First-principles data

We ran DFT-r2SCAN on GaInSb2Te6 (Imm2) and found that its E_f is -0.10 eV per atom.

When RhCu2Al (No. 123) is calculated with DFT-r2SCAN, the V/N is 12.5 Å³ per atom.

When YSc2InN4 (No. 123) is calculated with DFT-HSE06, the calculated band-gap energy is 1.20 eV.

We ran DFT-PBEsol on NbCu2 (No. 71) and found that its minimum optical phonon frequency ω_min at the Γ point (imaginary modes negative) is 128.6 1/cm.

We ran SCAN on Cd2MgSTe2 (No. 156) and found that its calculated lowest direct band-gap energy E_dir is 0.797 eV.

We ran MACE-MPA-0 (machine-learned potential) on BaPt2Zn4 (No. 139) and found that its V/N is 18.3 Å³ per atom.

When ordered ZnS0.5Se0.5 (No. 122) is calculated with MACE-MPA-0 (machine-learned potential), the E_f is -0.76 eV per atom.

We ran DFT-r2SCAN on Li3H3As2 (Pm) (remark: doubtful) and found that its average electron effective mass is 0.56 mₑ.

When L12 MnPt3 (No. 221) is calculated with PET-OMat-S (machine-learned potential), the minimum optical phonon frequency ω_min at the Γ point (imaginary modes negative) is 112.5 1/cm.

We ran DFT-PBEsol on Sc4BiSb3Te4 (No. 107) and found that its calculated band-gap energy is 0.00 eV.

We ran r²SCANh+SOC on MgLaCuP2 (No. 156) ((11-20) biaxial strain, ε = -0.8%) and found that its calculated band-gap energy is 1.18 eV.

When Ca4AuZn (P4/mmm) is calculated with DFT-r2SCAN, the a is 3.668 angstrom, the length of lattice vector c is 13.30 angstrom, the calculated density is 3.924 g/cm3 and the ⟨dNN⟩ is 3.133 angstrom.